Simulation summary

When F on C's site next to Sc on Si's site in 4H-SiC (P63mc) (4H polytype, charge +1, Cs symmetry, atom: the defect's F, with 2 Si and 1 Sc as neighbours) is calculated with PBEsol at r2SCAN's lattice, the single-atom (Einstein) wavenumber (stiffest axis, with all other atoms held) is 393 cm-1.
We ran RPBE on a C atom occupying a B lattice site complexed with an O atom occupying a N lattice site in h-boron nitride (P6_3/mmc) (at the measured lattice, charge 0, Cs symmetry, atom: the defect's C, with 2 N as neighbours) and found that its single-atom (Einstein) wavenumber (stiffest axis, with all other atoms held) is 884 cm-1.